Simulation summary

## amorphous InGaZnO₄ generated with a cooling rate of 3 K/ps, O atom (bonded to 2 In and 1 Zn; 3.73 Å from the defect) at interstitial H (charge -1; as a hydroxyl; nearest metals Ga at 2.4 Å, In at 2.5 Å, Zn at 2.6 Å, In at 2.6 Å and Ga at 3.5 Å)
r2SCAN results
remark: not checked against measurements; a learned potential made the glass; metals trap two of the electrons, and in HSE06 such forms are almost never as stable as charge +1; includes a lasting rearrangement of the glass; without the cell's charged background, about 0.2 eV higher per unit of positive charge; with the core hole its sign may differ
initial-state contribution to the O 1s binding energy shift from the average over O atoms in the defect-free film: -0.24 eV
change in the atom's initial-state O 1s binding energy on introducing the defect: -0.10 eV